First-principles data

Ni2CoIn3 [Cmmm] / rSCAN (remark: doubtful: it includes the strain energy of another functional's geometry) / formation energy per atom -0.09 eV per atom
TaVN [P4/nmm, no. 129] / DFT (LDA) (remark: doubtful: it includes the strain energy of another functional's geometry) / formation energy per atom -1.18 eV per atom
Zn6SSe3Te2 [P3m1, no. 156] / PW91 / formation energy per atom -0.62 eV per atom
ZrTaGe2 [R-3m, no. 166] / revPBE / formation energy per atom -0.30 eV per atom